Computed values

Crystal  Symmetry  Theory  Spin-fluctuation contribution μ_s to the electron-electron repulsion
V2Cr2SiB6  #65  DFT-LDA  0.27
rock-salt InP  Fm-3m  DFT-LDA  0.13
HfRuP  P-62m  DFT-LDA  0.14
Ti6Si2B  #189  DFT-LDA  0.17
CaYIr4  #216  DFT-LDA  0.23
Ba4PbBi5  C2/m  DFT-LDA  0.08
ScAsS  P3m1  DFT-LDA  0.12